- layered hexagonal (held flat) GaN with Be on 8.33% of the cation sites and Ti on 8.33% of the cation sites, stress-free, one quasi-random Ga40Be4Ti4N48 cell: r2SCAN+rVV10 cell volume divided by the number of cation sites 21.80 Å3, unit-cell c/a ratio 1.439
- polar orthorhombic Hf₀.₅Zr₀.₅O₂ (space group Pca2₁), (011) film under +2% biaxial strain, one quasirandom Hf₁₆Zr₁₆O₆₄ supercell, lowest of the unconstrained polarization-reversal paths found, 32 f.u. reversed: r2SCAN+rVV10 volume per cation site at the transition state 34.04 Å3, calculated Eg (at the transition state) 4.56 eV
- antipolar orthorhombic (Pbca) ZrO2 with Mg on 3.12% of the cation sites, compensating vacancies on 1.56% of the O sites and uncompensated vacancies on 3.12% of the O sites, stress-free, one quasi-random Zr31MgO61 cell: r2SCAN+rVV10 cell volume divided by the number of cation sites 33.47 Å3
- HfO₂:La (Pca2₁, 6.25% cation-site substitution, 1.56% of O sites vacant for charge balance), (001) epitaxial film, biaxial strain of -2%, alloy modelled by one Hf₃₀La₂O₆₃ SQS, spatially uniform switching where the spacer layers turn polar and the polar layers turn into spacers: r2SCAN+rVV10 volume per cation site at the transition state 32.85 Å3, calculated Eg (at the transition state) 4.17 eV
- Cr:Hf₀.₅Zr₀.₅O₂ in the antipolar Pbca phase, 12.5 cation% Cr, with compensating V_O on 3.12% of O sites, σ = 0, single SQS configuration, Hf₁₄Zr₁₄Cr₄O₆₂: r2SCAN+rVV10 cell volume divided by the number of cation sites 32.68 Å3, net spin magnetization per simulation cell (FM initial moments) 12 μ_B
- HfO₂:Ti (Pca2₁, Ti on 12.5% of cation sites), (111) epitaxial film, biaxial strain of +2%, alloy modelled by one Hf₂₈Ti₄O₆₄ SQS, spatially uniform switching where the spacer layers turn polar and the polar layers turn into spacers: r2SCAN+rVV10 volume per cation site at the transition state 34.46 Å3, calculated Eg (at the transition state) 3.72 eV
- hexagonal wurtzite AlN having Mg on 18.8% of its cation sites and compensating vacancies on 6.25% of its N sites, no applied stress, one quasirandom Al₃₉Mg₉N₄₅ supercell, single-domain homogeneous reversal by way of the h-BN-type structure: r2SCAN+rVV10 volume per cation site at the transition state 20.65 Å3, (c/a)_TS 1.323, calculated Eg (at the transition state) 0.73 eV
- HfO₂:Sc (Pca2₁, 12.5% cation-site substitution, 3.12% of O sites vacant for charge balance), coherent with the (111) plane of the polar phase at 0% biaxial strain, in its own most stable orientation, one SQS supercell (Hf₂₈Sc₄O₆₂): r2SCAN+rVV10 cell volume divided by the number of cation sites 33.15 Å3, average biaxial film stress σf (compressive negative) 0.7 GPa
- Mg-Ge co-doped wurtzite GaN with 25% Mg and 25% Ge on the cation sites, no applied stress, one quasirandom Ga₂₄Mg₁₂Ge₁₂N₄₈ supercell, single-domain homogeneous reversal by way of the h-BN-type structure: r2SCAN+rVV10 volume per cation site at the transition state 22.15 Å3, (c/a)_TS 1.346, calculated Eg (at the transition state) 1.13 eV
- layered hexagonal phase of AlN containing magnesium at 8.33% and zirconium at 8.33% of the cation sites, constrained to stay flat, epitaxially strained to the (0001) plane of the wurtzite phase at +2% biaxial strain, single Al₄₀Mg₄Zr₄N₄₈ SQS: r2SCAN+rVV10 cell volume divided by the number of cation sites 19.91 Å3, unit-cell c/a ratio 1.355, average biaxial film stress σf (compressive negative) -16.3 GPa
- zinc blende GaN co-doped with 16.7% Ca and 8.33% Nb on the cation sites, σ = 0, single SQS configuration, Ga₃₆Ca₈Nb₄N₄₈: r2SCAN+rVV10 cell volume divided by the number of cation sites 24.97 Å3
- w-ZnO with 8.33% Al and 4.17% compensating vacancies on the cation sublattice, σ = 0, Zn₄₂Al₄O₄₈ SQS (one configuration), lowest path found for P reversal of 48 f.u., no constraint on the path: r2SCAN+rVV10 volume per cation site at the transition state 23.40 Å3, (c/a)_TS 1.590, calculated Eg (at the transition state) 1.25 eV
- wurtzite-structure ZnS with 50% of its cation sites occupied by Cd, no applied stress, one quasirandom Zn₂₄Cd₂₄S₄₈ supercell, single-domain homogeneous reversal by way of the h-BN-type structure: r2SCAN+rVV10 volume per cation site at the transition state 43.21 Å3, (c/a)_TS 1.384, calculated Eg (at the transition state) 1.75 eV
- Y:HfO₂ in the antipolar Pbca phase, 6.25 cation% Y, with compensating V_O on 1.56% of O sites, coherent with the (001) plane of the polar phase at -1% biaxial strain, in its own most stable orientation, one SQS supercell (Hf₃₀Y₂O₆₃): r2SCAN+rVV10 cell volume divided by the number of cation sites 32.98 Å3, average biaxial film stress σf (compressive negative) -3.8 GPa
- polar orthorhombic (Pca21) HfO2 with Sc on 6.25% of the cation sites and compensating vacancies on 1.56% of the O sites, (111) film at 0% biaxial strain, one quasi-random Hf30Sc2O63 cell, lowest unconstrained path found for polarization reversal in 32 formula units: r2SCAN+rVV10 volume per cation site at the transition state 33.51 Å3, calculated Eg (at the transition state) 3.98 eV
- Hf₀.₇₅Zr₀.₂₅O₂:Sr (Pca2₁, 3.12% cation-site substitution, 1.56% of O sites vacant for charge balance), zero stress, single Hf₂₃Zr₈SrO₆₃ SQS cell, homogeneous polarization switching with polar and spacer layers interchanged: r2SCAN+rVV10 (remark: another path to the same state is lower) volume per cation site at the transition state 35.69 Å3, calculated Eg (at the transition state) 4.09 eV